MgSc2HfO6 [P-3m1], on the lattice of MgAl2HfO6 / mBJ / hole mass (harmonic mean over directions): 4.015 m_e
LiVI₂F [P2/m] / PBEsol (remark: doubtful) / hole mass (harmonic mean over directions): 6.258 m_e
spinel CdY₂S₄, +1.5% biaxial strain parallel to (001) / GLLB-SC / hole mass (harmonic mean over directions): 0.775 m_e
CsPbClBr2 [P4/mmm] / LAK / hole mass (harmonic mean over directions): 0.234 m_e
AlB3N3P [P3m1] / r²SCAN+D3(BJ) / hole mass (harmonic mean over directions): 0.254 m_e
Mn₂SrBaO₆ [P-6m2], -1.2% [1-100] uniaxial strain / r²SCAN (remark: not the ground state; doubtful) / hole mass (harmonic mean over directions): 3.137 m_e
La2ScAlO6 [C2/m], -1.5% biaxial strain in the (100) plane / LDA (remark: doubtful) / hole mass (harmonic mean over directions): 1.391 m_e
BiAgCs₂IBr₅ [I4mm], under an applied pressure of 2 GPa / PBE / hole mass (harmonic mean over directions): 0.332 m_e
PbGe₂Te₃ [P-3m1] / PBEsol / hole mass (harmonic mean over directions): 0.060 m_e / shear modulus (Hill average): 38.29 GPa / Young's modulus (Hill average): 92.24 GPa / elastic constant C11: 100.2 GPa / elastic constant C12: 17.31 GPa
Zn₃HgS₄ [P3m1], +1.5% biaxial strain parallel to (0001) / PBE / hole mass (harmonic mean over directions): 0.382 m_e / energy relative to the unstrained cell: 3.328 meV/atom / mean in-plane stress, positive in tension: 1.700 GPa
AlGaIn₂Se₆, nanosheet / PBE / hole mass (harmonic mean over directions): 0.470 m_e
Al₅As₃Sb₂ [Imm2] / PBE+D4 / hole mass (harmonic mean over directions): 0.315 m_e
GaScP₂O₈ [P-4], +1% biaxial strain parallel to (001) / r²SCAN (remark: doubtful) / hole mass (harmonic mean over directions): 5.629 m_e
Sn₂K₂Se₅ [C2/c], under an applied pressure of 1.5 GPa / r²SCAN / hole mass (harmonic mean over directions): 0.943 m_e
HfTiO4 [P21/m] / PBE (remark: doubtful) / hole mass (harmonic mean over directions): 1.827 m_e
SnCd₂SiO₆ [R3], under biaxial strain of -3.6% in the (10-10) plane, other dimensions fixed / AM05 (remark: doubtful) / hole mass (harmonic mean over directions): 1.950 m_e
ZrHfI₄Cl₄ [P2], in the unit cell of HfZrBr₄Cl₄ / LDA / hole mass (harmonic mean over directions): 0.544 m_e
Li₈S₃O [Pm-3m] / revPBE / hole mass (harmonic mean over directions): 0.811 m_e
alpha-Zn₃P₂, +1.6% [100] uniaxial strain / PBE (remark: doubtful: the gap is so narrow that the bands may be inverted) / hole mass (harmonic mean over directions): 0.194 m_e
BiCl₃ [P-31m] / PBE+D3 / hole mass (harmonic mean over directions): 1.338 m_e
corundum-type Ga₂O₃, under biaxial strain of +3% in the (0001) plane, other dimensions fixed / PBEsol / hole mass (harmonic mean over directions): 1.519 m_e / mean in-plane stress, positive in tension: 14.76 GPa
TiGeN2O [Cc], +2.25% shear strain between [001] and [100] / WC / hole mass (harmonic mean over directions): 1.991 m_e
Ruddlesden-Popper ZrSr₂O₄ [I4/mmm], under an applied pressure of 12 GPa / MS2 / hole mass (harmonic mean over directions): 1.450 m_e
Mo₂W₂S₇Se [Pm], -0.8% biaxial strain parallel to (001) / vdW-DF2 / hole mass (harmonic mean over directions): 0.815 m_e